First-principles data

We ran GGA-PBEsol on polar orthorhombic (Pca21) Hf0.75Zr0.25O2 with Ge on 3.12% of the cation sites (fully relaxed (zero stress), one Hf23Zr8GeO64 SQS realization, single ferroelectric domain, Voigt axes 1 ∥ long lattice vector and 3 ∥ P counted from fluorite) (remark: not checked against measurements) and found that its elastic stiffness C11 is 352 GPa, its elastic stiffness C22 is 384 GPa, its elastic stiffness C33 is 382 GPa, its elastic stiffness C23 is 129 GPa, its elastic stiffness C13 is 108 GPa and its elastic stiffness C12 is 137 GPa.

When polar orthorhombic (Pca21) Hf0.25Zr0.75O2 with Mg on 6.25% of the cation sites and compensating vacancies on 3.12% of the O sites (stress-free, one quasi-random Zr23Hf7Mg2O62 cell, single domain, axis 1 the long one and 3 along the polarization as counted from fluorite) is calculated with r2SCAN meta-GGA (remark: not checked against measurements), the elastic stiffness C11 is 333 GPa, the elastic stiffness C22 is 377 GPa, the elastic stiffness C33 is 386 GPa, the elastic stiffness C23 is 128 GPa, the elastic stiffness C13 is 100 GPa and the elastic stiffness C12 is 131 GPa.